DFT results

DFT-r2SCAN predicts that Pd substituting for Rh (next to 4 Ni and 8 Rh) in Rh3Ni2 (space group I4/mmm) (1 in 15) has an electronic density of states near the Fermi level (within about 0.4 eV) of 1.600 states/eV per atom. DFT-HSE06 gives ZrTiNi2Ge2 (space group R3m) a calculated E_g (direct) of 1.450 eV. DFT-r2SCAN gives C substituting for O in ZrTi2PdO (space group I4/mcm) (1 in 6) a unit-cell parameter a of 5.649 Å, a c-axis lattice parameter of 9.258 Å, an avg. dopant–NN distance (6 neighbors) of 2.135 Å and an atomic volume change ΔΩ/Ω_0 of 0.712 %. r²SCAN+rVV10 predicts that the (001) surface of Li₂GeF₆ (space group P4₂/mnm) (8.8 Å film) has a surface energy of 0.5 J m⁻². DFT-r2SCAN predicts that the (110) surface of MgPd5Ag4 (space group P4/mmm) (4.5 Å film) has a work function φ of 4.7 eV. DFT-PBEsol predicts that the (100) surface of Pb₄SnTe₅ (space group Immm) (9.1 Å film) has a surface energy of 0.3 J m⁻². DFT (LDA) predicts that Zr₂VFe₃ (space group R-3m) has an electronic density of states near the Fermi level (within about 0.4 eV) of 1.200 states/eV per atom, a spin polarization near E_F of -10.44 % and a maximum atom-resolved spin moment of 1.315 μB. DFT-PBEsol gives Li2Ga2SeTe3 (space group C2) a compression modulus of 32 GPa. DFT-PBEsol predicts that the (101) surface of Ta₄NiP (space group P4/mcc) (3.8 Å film) has a work function φ of 4.1 eV. r²SCAN+SOC predicts that neutral antisite Si on the C sublattice (SiC) (site 4 of 8) in W₃Si₅C₈ (space group Cm) (32-atom cell, from the pure elements) (remark: doubtful: it includes the strain energy of another functional's geometry) has an E_f of 2.5 eV. DFT-r2SCAN gives neutral antisite Co on the Ni sublattice (CoNi) in IrCoNi₂Al₄ (space group R-3m) (32-atom cell) a maximum change in position of a host atom of 0.026 Å. DFT-r2SCAN predicts that the (11-20) surface of LaNi₂Ga (space group R-3m) (12.4 Å film) has an electronic density of states near the Fermi level (within about 0.2 eV) of 0.655 states/eV per atom. N12 predicts that an isolated sheet of MoO₂Cl₂ has a conduction band minimum below the vacuum level of 5.5 eV. BEEF-vdW gives an isolated sheet of VSn₃SSe₇ (space group Cm) (1 layer) (remark: doubtful) a work function φ of 5.8 eV. PET-MAD-S 1.6 (machine-learned potential) predicts that Te replacing Sb (TeSb) in In₂Al₂P₃Sb (space group R3m) (1 in 4) has a substitution energy of -0.5 eV. HSE06+D3(BJ) predicts that AsS₂ (space group P-3m1) has a calculated energy band gap of 0.0 eV.